crystal, symmetry, method, ε(0), experiment
Hf3N4, Fd-3m, r2SCAN+D3(BJ), 49, "Hf3N4 (amorphous): static permittivity = 30 (film, grown by atomic layer deposition)"
LaLuO3, "Pnma, orthorhombic", DFT (PBEsol), 35, "static permittivity = 22 (perovskite, single crystal)"